Calculated properties

zinc-blende SiGe (space group F-43m, No. 216), Mn<sub>Si</sub> defect, chemically ordered alloy, total spin moment of 3 μ_B in the 0 charge state and 4 μ_B in the -1 charge state
functional: HISS
remark: may be a broken-symmetry spin state; the carrier changes its orbital on the way; such barriers missed their lab check, and real ones can be far lower
Marcus barrier for electron capture in charge state 0: 1.29 eV
Marcus barrier for hole capture in charge state -1: 0.30 eV

α-quartz SiO<sub>2</sub>, Cr<sub>Si</sub> defect, spin-polarized, total moment 1 μB at charge state +1 and 2 μB at charge state 0
functional: DD-r²SCAN
remark: such barriers missed their lab check, and real ones can be far lower
Marcus barrier for hole capture in charge state 0: 0.20 eV

bixbyite In2O3 (space group Ia-3), Be on In's site, on the In site with 6 O neighbours at a mean 2.19 Å, net spin 2 μB at charge +1 and 1 μB at charge 0
functional: HISS
remark: the same atoms are lower as another defect; the host also self-traps holes; such barriers missed their lab check, and real ones can be far lower
Marcus barrier for hole capture in charge state 0: 0.00 eV

alpha-Ge, N<sub>Ge</sub> defect, net spin moment: 1 μB for charge 0, 0 μB for charge -1, metastable defect configuration for charge 0
functional: hybrid DFT (HSE06)
remark: other motions may carry the capture; from an extrapolated curve; such barriers missed their lab check, and real ones can be far lower
Marcus barrier for electron capture in charge state 0: 0.01 eV

corundum (Al<sub>2</sub>O<sub>3</sub>), Hf<sub>Al</sub> defect, spin-polarized, total moment 0 μB at charge state +1 and 1 μB at charge state 0
functional: DFT (r2SCAN)
remark: such barriers missed their lab check, and real ones can be far lower
Marcus barrier for electron capture in charge state +1: 0.00 eV

monoclinic HfO<sub>2</sub> (space group P2<sub>1</sub>/c, No. 14), N<sub>i</sub> defect, spin-polarized, total moment 1 μB at charge state 0 and 0 μB at charge state -1
functional: DFT (r2SCAN)
remark: the host also self-traps holes; such barriers missed their lab check, and real ones can be far lower
Marcus barrier for hole capture in charge state -1: 0.02 eV

4H-SiC, Cr<sub>Si</sub> defect, quasi-cubic Si site, spin moment 2 μB in charge state 0 and 3 μB in charge state -1
functional: DD-r²SCAN
remark: such barriers missed their lab check, and real ones can be far lower
Marcus barrier for electron capture in charge state 0: 0.22 eV

InGaZnO<sub>4</sub> (space group P2/m, No. 10), V<sub>In</sub>-Li<sub>Zn</sub> associate, cation-ordered structure, In site coordinated by 6 O, average distance 2.19 Å, total magnetic moment 1 μB for q = -1 and 2 μB for q = -2, metastable configuration for q = -1
functional: DD-r²SCAN
remark: may be a broken-symmetry spin state; one charge is never the lowest (negative U); the carrier changes its orbital on the way; such barriers missed their lab check, and real ones can be far lower
Marcus barrier for hole capture in charge state -2: 0.02 eV

beta-Si<sub>3</sub>N<sub>4</sub>, H<sub>i</sub> defect, net spin moment: 1 μB for charge 0, 0 μB for charge -1, metastable defect configuration for charge -1
functional: hybrid DFT (HSE06)
remark: one charge is never the lowest (negative U); one vibration describes it poorly; such barriers missed their lab check, and real ones can be far lower
Marcus barrier for hole capture in charge state -1: 0.13 eV

monoclinic ZrO<sub>2</sub>, S<sub>O</sub> defect, O site, CN = 3 (Zr), d<sub>avg</sub> = 2.09 Å, M = 1 μB (q = +1), 0 μB (q = 0)
functional: DD-r²SCAN
remark: it has rearranged away from the named sites; one charge is never the lowest (negative U); such barriers missed their lab check, and real ones can be far lower
Marcus barrier for electron capture in charge state +1: 1.57 eV

diamond cubic Si (space group Fd-3m), B on Si's site next to interstitial Ni, net spin 1 μB at charge 0 and 0 μB at charge -1
functional: HISS
remark: other motions may carry the capture; such barriers missed their lab check, and real ones can be far lower
Marcus barrier for electron capture in charge state 0: 0.13 eV

wurtzite GaN (space group P6<sub>3</sub>mc, No. 186), Si<sub>N</sub> defect, spin-polarized, total moment 2 μB at charge state +1 and 1 μB at charge state 0
functional: DD-r²SCAN
remark: one charge is never the lowest (negative U); the same atoms are lower as another defect; such barriers missed their lab check, and real ones can be far lower
Marcus barrier for electron capture in charge state +1: 1.40 eV
Marcus barrier for hole capture in charge state 0: 0.35 eV

β-Ga<sub>2</sub>O<sub>3</sub>, Mn<sub>Ga</sub> defect, Ga site, CN = 6 (O), d<sub>avg</sub> = 2.00 Å, M = 3 μB (q = +1), 4 μB (q = 0)
functional: DD-r²SCAN
remark: such barriers missed their lab check, and real ones can be far lower
Marcus barrier for electron capture in charge state +1: 0.53 eV

wurtzite AlN (space group P63mc), vacancy of N, net spin 0 μB at charge -1 and 1 μB at charge -2
functional: HISS
remark: the spin is unsure; a lower electronic state was found; the carrier changes its orbital on the way; such barriers missed their lab check, and real ones can be far lower
Marcus barrier for electron capture in charge state -1: 0.04 eV

HfZrO<sub>4</sub> (space group Pc, No. 7), V<sub>Zr</sub> defect, net spin moment: 1 μB for charge -3, 0 μB for charge -4, metastable defect configuration for charge -4
functional: HISS
remark: one charge is never the lowest (negative U); the host also self-traps holes; such barriers missed their lab check, and real ones can be far lower
Marcus barrier for hole capture in charge state -4: 0.07 eV